Simulation summary

gaseous Nb(O)Et3, name: triethyloxoniobium / ωB97M-V//ωB97X-D3(BJ) / Nb 4d share of the extra electron's orbital in the relaxed anion: 82 % / H 1s share of the extra electron's orbital in the relaxed anion: 5 % / C 2p share of the extra electron's orbital in the relaxed anion: 5 % / root-mean-square radius of the extra electron's orbital in the relaxed anion: 1.6 Å